Simulation summary

[DFT (PBEsol)] monoclinic In3BAs4 (Cm, #8): ρ = 5.665 g/cc, mean nearest-neighbour distance = 2.357 Å, length of lattice vector a = 13.52 Å, unit cell dimension b = 4.048 Å, c = 7.106 Å, β (conventional cell) = 99.00 degrees
[DFT (PBEsol)] cinnabar-type CdTe (P3121, #152): bulk modulus B0 = 47 GPa; vs observed: CdTe (cubic ZnS type, F-43m): bulk modulus = 42 GPa (mean cation polyhedral modulus, equals crystal's by symmetry)
[DFT (r2SCAN)] HfSeTe, nanosheet, strained +1.5% along both in-plane axes: energy relative to the unstrained structure = 4.694 meV atom⁻¹, average in-plane stress (tensile positive) = 1.135 N/m
[HSE06@PBE] tetragonal BaSrHf2O6 (P4/mmm, #123): calculated bandgap energy = 5.4 eV